Computed values

monoclinic ZrO2 (P21/c), Fe on Zr's site, charge +2, spin 3, about C1 symmetry, nucleus: Zr with 7 O at 2.04 to 2.28 Å, 3.13 Å from the atom with the most spin | r2SCAN on HSE06 geometries (remark: hardly checked against measurements for such a metal; the isotropic part lacks core polarization; in a test radical the isotropic part was over 25% off the all-electron value) | ⁹¹Zr dipolar hyperfine term T (A∥ = a_iso + 2T) -0.48 MHz
HfZrO4 (Pc), vacancy of O next to interstitial H, polar orthorhombic phase, Hf and Zr in alternate (001) planes, charge -2, spin 1/2, on the O site with 1 Hf and 2 Zr at a mean 2.11 Å, about C1 symmetry, nucleus: Zr with 1 H at 1.99 Å and 6 O at 2.12 to 2.48 Å, with the most spin | DD-PBE0 on HSE06 geometries (remark: hardly checked against measurements for such a metal; the orbital term is left out, and may be large; the isotropic part lacks core polarization) | ⁹¹Zr dipolar hyperfine term T (A∥ = a_iso + 2T) -13.7 MHz